DFT results

1. amorphous In-Zn-O with In:Zn = 1:2, O atom (neighbours Zn at 1.97 Å (which has 4 O), Zn at 1.98 Å (4 O), In at 2.10 Å (6 O), In at 2.27 Å (6 O)), pristine, quenched model 5, 1 eV broadening, energies calibrated against the measured ZnO peak: r²SCAN with half a core hole (remark: such values missed their lab check; a learned potential made the glass) O K-edge absorption onset at a cross section of 0.25 Mb 531.93 eV, O K-edge XAS centroid (528–548 eV) 538.65 eV, O K-edge NEXAFS peak position (1st of 2) 533.5 eV, E<sub>peak</sub> (O K-edge XAS, 2nd of 2 peaks) 538.3 eV
2. amorphous In-Ga-Zn-O (In:Ga:Zn = 3:2:1), In atom (bonded to 5 O; to 6 O without the defect; 3.09 Å from the defect) at interstitial H (charge -1; as a hydroxyl; nearest metals Ga at 2.3 Å, Ga at 2.5 Å, In at 2.6 Å, In at 3.1 Å and In at 3.2 Å): HSE06 on r²SCAN geometries (remark: such values missed their lab check, which had only other elements; a learned potential made the glass; metals trap two of the electrons, and in HSE06 such forms are almost never as stable as charge +1; includes a lasting rearrangement of the glass) C_Q (e²qQ/h) of ¹¹⁵In -368 MHz
3. O-vacancy defect close to the Al<sub>2</sub>O<sub>3</sub> (amorphous)/ZnO(11-20) heterointerface, 3-coordinated site (all Al) in amorphous Al<sub>2</sub>O<sub>3</sub>, 5.3 Å away from interface 2: HSE (remark: one site in one model; one charge is only metastable; a nearby site is lower; a lower state of another sort isn't counted; not converged with the cell's size; a lower structure may be missing; this method missed its lab check) thermodynamic charge-state transition energy (+2/+1) from the valence band top of ZnO 4.48 eV, E<sub>C</sub> − E<sub>t</sub> (+2/+1, ZnO) -1.95 eV, thermodynamic transition level ε(+2/+1) relative to the valence band maximum of amorphous Al<sub>2</sub>O<sub>3</sub> 4.73 eV, energy from the +2/+1 transition level up to the amorphous Al<sub>2</sub>O<sub>3</sub> CBM 0.70 eV, thermodynamic charge-state transition energy (+2/0) from the valence band top of ZnO 3.49 eV, E<sub>C</sub> − E<sub>t</sub> (+2/0, ZnO) -0.96 eV
4. zinc-blende GaP, point defect As<sub>Ga</sub>, total spin moment of 1 μB in the +1 charge state and 0 μB in the 0 charge state: r²SCAN offset ΔQ of the potential energy curve minima for charge states +1 and 0 1.27 amu^½ Å, peak atomic displacement for the +1/0 charge-state pair 0.08 angstrom